## WTcIr$_2$ (space group Pmm2), compare: structure
PBEsol against the same structure results
PBEsol energy above the lower-energy polymorph reported for this attempt: 24 meV per atom

## Fe2P-type Pt$_2$Ge, compare: structure
PBEsol against the same structure results
PBEsol energy above the lower-energy polymorph reported for this attempt: 27 meV per atom

## barium disilicide (space group P6/mmm), compare: structure
PBEsol against the same structure results
PBEsol energy above the lower-energy polymorph reported for this attempt: -14 meV per atom